Calculated properties

compound  symmetry  system  functional  remark  result
monoclinic SnGeSb$_{4}$Te$_{8}$  C2/m, monoclinic  neutral vacancy on the Sb sublattice (site 2 of 2), pure-element reservoirs, 42-atom supercell  SevenNet-l3i5 (machine-learned potential)  doubtful: it includes the strain energy of another functional's geometry  formation enthalpy 0.9 eV
monoclinic SnSi$_{4}$Ge$_{5}$  Cm, monoclinic  Ga atom occupying a Si lattice site (site 4 of 4), site fraction 1/12  PET-OMat-S (machine-learned potential)  -  substitutional energy 0.0 eV
rhombohedral Pt$_{3}$PO$_{4}$F$_{3}$  R3, rhombohedral  N atom occupying an O lattice site (4-fold site), 12.5% N-doped  PBE  -  calculated largest spacing between adjacent energy levels near the Fermi level 0.670 eV; calculated energy gap between occupied and unoccupied states 0.000 eV
Ga6PAs5  Cm  (010) surface, 6.1 Å film  LDA  -  calculated lowest direct band-gap energy E$_{dir}$ 0.714 eV
monoclinic In$_{2}$Ga$_{2}$Se$_{3}$Te  Pm, monoclinic  -  PBE+D3(BJ)  -  modulus of rigidity (Hill average) 16.50 GPa; E$_{Hill}$ 41.06 GPa; ν$_{VRH}$ 0.244
orthorhombic Sn$_{2}$F$_{3}$I(110)  Cmcm, orthorhombic  d$_{slab}$ = 8.1 Å  r2SCAN  -  E$_{vac}$ − E$_{CBM}$ 2.6 eV
NbMo3Co8  P-4m2  -  MACE-MPA-0 (machine-learned potential)  -  modulus of rigidity (Hill average) 83.39 GPa; E$_{Hill}$ 220.5 GPa; highest Γ-point phonon frequency of the simulation cell 301.9 cm-1; mixing energy relative to NbCo$_{2}$ and MoCo$_{2}$ in the Fd$\bar{3}$m structure -6.517 meV per atom
tetragonal CdCaO$_{2}$  P$\bar{4}$m2, tetragonal  neutral interstitial Li, 32 atoms/cell  PBEsol  -  maximum atomic displacement in the host lattice 0.336 angstrom